First-principles data

Mg$_{Zn}^{0}$ in MgLaZn$_{2}$In [I-4m2] (25-atom cell, from the pure elements) was studied in LDA (remark: doubtful: it includes the strain energy of another functional's geometry), where its defect formation energy equals 0.51 eV. Al$_{Mg}^{0}$ in MgSc$_{2}$Al$_{9}$ [P4/mmm] (48-atom cell, from the pure elements) was studied in HSE06 (remark: doubtful: it includes the strain energy of another functional's geometry), where its defect formation energy equals 0.32 eV. H$_{i}^{0}$ in V$_{13}$Cr$_{3}$ [Amm2] (32-atom cell, Cr-rich) was studied in TM (remark: doubtful: it includes the strain energy of another functional's geometry), where its defect formation energy equals -0.43 eV. Within r2SCAN+SOC, Li$_{i}^{0}$ in Tl$_{2}$PbZrS$_{4}$ [C2/c] (32-atom cell, from the pure elements) (remark: doubtful: it includes the strain energy of another functional's geometry) is found to have a defect formation energy of -0.10 eV. Ge$_{Pb}^{0}$ in PbGe$_{3}$ [P-4m2] (32-atom cell, Ge-rich) was studied in SevenNet-l3i5 (machine-learned potential), where its defect formation energy equals 0.21 eV. V$_{Pb}^{0}$ (site 3 of 3) in Pb$_{3}$SnSSe$_{3}$ [P1] (32-atom cell, from the pure elements) was studied in MACE-MPA-0 (machine-learned potential), where its defect formation energy equals 1.08 eV. Ge$_{Si}^{0}$ (next to 1 Ge and 3 Sn) in SnSiGe$_{2}$ [P3m1] (32-atom cell, from the pure elements) was studied in r2SCAN+rVV10 (remark: doubtful: it includes the strain energy of another functional's geometry), where its defect formation energy equals -0.14 eV. V$_{P}^{0}$ (site 5 of 5) in Ta$_{3}$Nb$_{5}$P$_{8}$ [P1] (32-atom cell, from the pure elements) was studied in r²SCAN, where its defect formation energy equals 4.46 eV. In$_{Ba}^{0}$ in BaIn$_{2}$Sb [P4mm] (32-atom cell, from the pure elements) was studied in GGA-PBEsol, where its defect formation energy equals 2.46 eV. Within HSE06, H$_{i}^{0}$ in AgCuSnTe$_{3}$ [P2$_{1}$/m] (24-atom cell, from the pure elements) (remark: doubtful: it includes the strain energy of another functional's geometry) is found to have a defect formation energy of -0.11 eV. Within r²SCAN, Sn$_{Au}^{0}$ (next to 1 Au, 1 In and 6 Sn) in PdAu$_{3}$In$_{3}$Sn$_{3}$ [P3m1] (30-atom cell, from the pure elements) is found to have a defect formation energy of 0.98 eV. V$_{Ga}^{0}$ (next to 1 In and 3 Te) in a sheet of In$_{2}$GaTeSe$_{2}$ (36-atom cell, from the pure elements) was studied in HSE06 (remark: doubtful: it includes the strain energy of another functional's geometry), where its defect formation energy equals 2.52 eV. A neutral Co-on-Sc antisite in Sc2Co6B [Fm-3m] (36-atom cell, from the pure elements) was studied in AM05 (remark: doubtful: it includes the strain energy of another functional's geometry), where its defect formation energy equals 1.61 eV. N$_{i}^{0}$ in Sc$_{8}$CN$_{3}$S$_{3}$ [R-3m] (30-atom cell, from the pure elements) was studied in LDA (remark: doubtful: it includes the strain energy of another functional's geometry), where its defect formation energy equals -3.80 eV. Within GGA-PBEsol, a neutral Mo-on-Ti antisite in TiTaMo2 [P4mm] (32-atom cell, from the pure elements) is found to have a defect formation energy of -0.37 eV. Within GGA-PBEsol, a neutral Si vacancy (9-fold site) in LaNi6Si4 [P-6m2] (33-atom cell, from the pure elements) is found to have a defect formation energy of 3.53 eV. V$_{I}^{0}$ (3-fold site) in α-caesium tetraiodocadmate (28-atom cell, from the pure elements) was studied in r²SCAN, where its defect formation energy equals 2.76 eV. Rb$_{Cs}^{0}$ in CsRb$_{2}$MgBr$_{5}$ [Immm] (36-atom cell, from the pure elements) was studied in SCAN+rVV10 (remark: doubtful: it includes the strain energy of another functional's geometry), where its defect formation energy equals 0.32 eV. A neutral F interstitial in Cs2KCrBr6 [Fm-3m] (30-atom cell, from the pure elements) was studied in HSE06 (remark: doubtful: it includes the strain energy of another functional's geometry), where its defect formation energy equals -1.18 eV. V$_{Sb}^{0}$ in Zr$_{4}$Sb$_{2}$AsP [P-3m1] (32-atom cell, from the pure elements) was studied in r2SCAN+SOC (remark: doubtful: it includes the strain energy of another functional's geometry), where its defect formation energy equals 3.54 eV. A neutral Ni vacancy in Ti2CoNi2Si4 [P-3m1] (36-atom cell, from the pure elements) was studied in HSE06 (remark: doubtful: it includes the strain energy of another functional's geometry), where its defect formation energy equals 2.13 eV. O$_{i}^{0}$ in Fr$_{2}$KAgF$_{6}$ [Fm-3m] (30-atom cell, from the pure elements) was studied in r²SCAN, where its defect formation energy equals 3.74 eV. A neutral Zr-on-Al antisite in Zr2Pd4ZnAl [P-3m1] (72-atom cell, from the pure elements) was studied in MACE-MPA-0 (machine-learned potential), where its defect formation energy equals 1.43 eV. Within GGA-PBEsol, V$_{Au}^{0}$ in YAuSi [P-6m2] (36-atom cell, from the pure elements) (remark: doubtful: it relaxed to a cell whose proportions differ from the given one's by over 8%) is found to have a defect formation energy of 2.15 eV.